Calculated properties

* rutile TiO2 [P42/mnm], Pd on Ti's site, net spin 1 μB at charge +1 and 0 μB at charge 0: DFT-HSE06 (remark: the same atoms are lower as another defect; depends on the cell's size; the host itself traps this carrier about as well) transition level ε(1+/0) measured from the VBM 0.37 eV, transition level ε(1+/0) measured down from the CBM 3.05 eV
* wurtzite AlN, pair made of an Al vacancy defect and Sc on the Al site (VAl–ScAl), total magnetization (μB): 1 for q = -2, 0 for q = -3, metastable minimum for q = -2: DFT-r2SCAN (remark: this method missed its lab check) transition level ε(2-/3-) measured from the VBM 2.27 eV, transition level ε(2-/3-) measured down from the CBM 2.64 eV
* rutile GeO2, Cu on the Ge site (CuGe), spin state with total moment 4 μB for defect charge +1 and 3 μB for defect charge 0: DD-r2SCAN transition level ε(1+/0) measured from the VBM 0.73 eV, transition level ε(1+/0) measured down from the CBM 4.27 eV
* zinc-blende CSi, Mo on the Si site (MoSi), spin state with total moment 1 μB for defect charge +1 and 2 μB for defect charge 0: DD-r2SCAN transition level ε(1+/0) measured from the VBM 1.32 eV, transition level ε(1+/0) measured down from the CBM 1.28 eV
* ordered GeSe0.75S0.25 [P-1], Br on the Se site (BrSe), ordered compound, not a random alloy, Wyckoff site 2i, 3 × Ge at d_avg = 2.56 Å: DFT-HSE06 (remark: a charge may not be stable; this method missed its lab check) transition level ε(1+/1-) measured from the VBM 1.39 eV, transition level ε(1+/1-) measured down from the CBM 0.08 eV
* interstitial metal impurity, Sr, in hydrogenated amorphous Si with 10 at.% H, average of the lowest-energy sites of the cells: PBEsol on r2SCAN geometries (remark: not checked against measurements; a learned potential made the glass; this method may prefer other sites; a charge between them is left out, as it didn't stay on the guest) transition level ε(2+/0) measured from the VBM 0.38 eV
* 2H-MoTe2 [P63/mmc], interstitial Fe atom (Fe_i): r2SCAN+rVV10 with HSE06 band edges (remark: a lower state may be missing; less sure for a partly filled d or f shell) transition level ε(1+/0) measured from the VBM 0.63 eV, transition level ε(1+/0) measured down from the CBM 0.56 eV
* HfZrO4 [Pc], Mg on Hf's site next to W on Hf's site, an ordered alloy, in its lowest form at each charge: DFT-HSE06 (remark: its two charges lie on unlike sites or axes; not checked against measurements) transition level ε(0/1-) measured from the VBM 3.45 eV, shift per unit pressure of the (0/-1) defect level measured from the valence band edge, ET − EV 1 meV/GPa, d[EC − ε(0/-1)]/dP 10 meV/GPa
* monoclinic HfO2 [P21/c], pair made of an interstitial H atom and W on the Hf site (H_i–W_Hf), spin state with total moment 1 μB for defect charge 0 and 2 μB for defect charge -1: DFT-r2SCAN (remark: this method missed its lab check) transition level ε(0/1-) measured from the VBM 3.96 eV, transition level ε(0/1-) measured down from the CBM 0.62 eV
* wurtzite GaN, Ir on the Ga site (IrGa), lowest-energy structure taken separately for each charge: DFT-r2SCAN (remark: not checked against measurements) transition level ε(1+/0) measured from the VBM 1.50 eV, shift per unit pressure of the (+1/0) defect level measured from the valence band edge, ET − EV 3 meV/GPa, d[EC − ε(+1/0)]/dP 32 meV/GPa
* periclase (MgO), Os on the Mg site (OsMg), spin state with total moment 0 μB for defect charge 0 and 1 μB for defect charge -1: DFT-r2SCAN (remark: this method missed its lab check) transition level ε(0/1-) measured from the VBM 5.65 eV, transition level ε(0/1-) measured down from the CBM 0.04 eV
* α-quartz O2Si, pair made of an O vacancy defect and an O vacancy defect (VO–VO), total magnetization (μB): 0 for q = 0, 1 for q = -1, metastable minimum for q = 0: HISS (remark: this method missed its lab check) transition level ε(0/1-) measured from the VBM 7.69 eV, transition level ε(0/1-) measured down from the CBM 1.28 eV
* HfSiO4 [I41/amd], F on O's site next to P on Si's site, in its lowest form at each charge: DFT-r2SCAN (remark: not checked against measurements) transition level ε(0/4-) measured from the VBM 5.35 eV, shift per unit pressure of the (0/-4) defect level measured from the valence band edge, ET − EV 23 meV/GPa, d[EC − ε(0/-4)]/dP 2 meV/GPa
* Pt adatom defect on a suspended 1T-ZrSe2 monolayer: dielectric-dependent range-separated hybrid r2SCAN (remark: depends on the cell's size; no stable state was found at the charge between them; such values missed their lab check) transition level ε(2+/0) measured from the VBM 0.21 eV, transition level ε(2+/0) measured down from the CBM 1.61 eV, defect level ε(+2/0) with respect to the vacuum level -6.29 eV
* ordered AlSb0.125As0.875 [F-43m], interstitial H atom (H_i), atomically ordered alloy: r2SCAN with HSE06 band edges (remark: a lower state may be missing) transition level ε(1+/1-) measured from the VBM 0.68 eV, transition level ε(1+/1-) measured down from the CBM 0.97 eV
* Nb interstitial inside the layer of free-standing monolayer 2H-MoS2: DFT-HSE06 (remark: the same atoms are lower as another defect; such values missed their lab check) transition level ε(0/1-) measured from the VBM 1.35 eV, transition level ε(0/1-) measured down from the CBM 0.87 eV, defect level ε(0/-1) with respect to the vacuum level -5.02 eV